compound, space group, system, method, remark, result
BaPdAgSn2, #67, "substitutional Fe on the Pd site, 1 in 6", r²SCAN, -, electronic DOS in a window of about ±0.4 eV centered on the Fermi energy 0.491 states/eV per atom; spin polarisation near the Fermi level -2.94 %; total spin moment per cell 2.828 μB; maximum local spin moment 3.020 μB
Y6FeIn2, #189, "substitutional Ga on the In site, 1 in 6", LDA (VWN), -, electronic DOS in a window of about ±0.4 eV centered on the Fermi energy 1.355 states/eV per atom; total spin moment per cell 0.028 μB; maximum local spin moment 0.921 μB
Ba2AuIn4Ge3, #21, "substitutional Ga on the Ge site (4-fold site), 1 in 9", PBEsol, -, electronic DOS in a window of about ±0.4 eV centered on the Fermi energy 0.386 states/eV per atom
Al5Si, #157, "substitutional Ga on the Si site, 1 in 12", r²SCAN, -, electronic DOS in a window of about ±0.4 eV centered on the Fermi energy 0.402 states/eV per atom
ZnNbF6, #148, "neutral native F interstitial, 32-atom cell", vdW-DF-C09, "doubtful: the average over energy may be far from the value at the Fermi level itself, and can even change the other way", electronic DOS in a window of about ±0.4 eV centered on the Fermi energy 0.830 states/eV per atom
La6PtSe5, #12, "neutral O at an interstitial site, 36-atom cell", PBEsol, -, electronic DOS in a window of about ±0.4 eV centered on the Fermi energy 0.560 states/eV per atom
scandium digermanide (ScGe2), #15, -, PBEsol, -, electronic DOS in a window of about ±0.4 eV centered on the Fermi energy 0.399 states/eV per atom
TiTa, #123, "neutral Ta-site vacancy (14-fold site), 32-atom cell", TASK, -, electronic DOS in a window of about ±0.4 eV centered on the Fermi energy 1.298 states/eV per atom
TaCr2, Fd-3m, "Mo substituting for Ta, 25% Mo", PBEsol, -, electronic DOS in a window of about ±0.4 eV centered on the Fermi energy 1.178 states/eV per atom
Zr2Nb2Ta4SiGe3, I4mm, -, GAM, -, electronic DOS in a window of about ±0.4 eV centered on the Fermi energy 0.479 states/eV per atom; ΔH_mix relative to ZrNbTa2Ge2 (P4mm) and ZrNbTa2Si2 (P4mm) 1.088 meV atom⁻¹
La2RuNi3Si4, #115, "substitutional Cu on the Ni site (4-fold site), 16.7% Cu", r²SCAN, -, electronic DOS in a window of about ±0.4 eV centered on the Fermi energy 0.497 states/eV per atom
ordered W0.75Mo0.25Si2, #123, "neutral Si-site vacancy (site 3 of 4), 48-atom cell", HSE06, -, electronic DOS in a window of about ±0.4 eV centered on the Fermi energy 0.191 states/eV per atom
Ge4Bi3InTe10, Pm, "neutral Ge vacancy (site 3 of 4), 36-atom cell", HSEsol, "doubtful: the average over energy may be far from the value at the Fermi level itself, and can even change the other way", electronic DOS in a window of about ±0.4 eV centered on the Fermi energy 0.213 states/eV per atom
Ba2Pd4Zn3Ga, #115, "neutral native Ga interstitial, 30-atom cell", PBEsol, -, electronic DOS in a window of about ±0.4 eV centered on the Fermi energy 0.454 states/eV per atom
Sc3S4, #65, "substitutional Lu on the Sc site (site 2 of 2), 1 in 12", PBEsol, -, electronic DOS in a window of about ±0.4 eV centered on the Fermi energy 0.269 states/eV per atom
Sr5Ge3, #140, -, HSE06, -, electronic DOS in a window of about ±0.4 eV centered on the Fermi energy 0.344 states/eV per atom
ZrTi4N2, #166, "neutral Ti-site vacancy (site 1 of 2), 28-atom cell", HSE06, -, electronic DOS in a window of about ±0.4 eV centered on the Fermi energy 0.599 states/eV per atom
Pt8Sb, #139, "neutral Pt-site vacancy (next to 11 Pt and 1 Sb), 27-atom cell", r2SCAN+rVV10+SOC, -, electronic DOS in a window of about ±0.4 eV centered on the Fermi energy 0.914 states/eV per atom
CaSn4Se6, #35, -, MS-PBEl, -, electronic DOS in a window of about ±0.4 eV centered on the Fermi energy 0.385 states/eV per atom
Ba2Ag3GaAl4, #21, "substitutional La on the Ba site, 1 in 6", BEEF-vdW, -, electronic DOS in a window of about ±0.4 eV centered on the Fermi energy 0.562 states/eV per atom
MgAg14Al, #38, "neutral H at an interstitial site, 32-atom cell", PBEsol, -, electronic DOS in a window of about ±0.4 eV centered on the Fermi energy 0.291 states/eV per atom
Ni2Se3, #167, "neutral Se-site vacancy, 30-atom cell", r²SCAN, -, electronic DOS in a window of about ±0.4 eV centered on the Fermi energy 0.603 states/eV per atom
Ca2YCu2, #127, "neutral O at an interstitial site, 30-atom cell", r2SCAN-L, -, electronic DOS in a window of about ±0.4 eV centered on the Fermi energy 0.700 states/eV per atom
4Hb-tantalum disulfide, #194, "substitutional Ni on the Ta site (site 1 of 2), 8.33% Ni", r²SCAN, -, electronic DOS in a window of about ±0.4 eV centered on the Fermi energy 0.375 states/eV per atom; spin polarisation near the Fermi level -10.08 %; maximum local spin moment 1.264 μB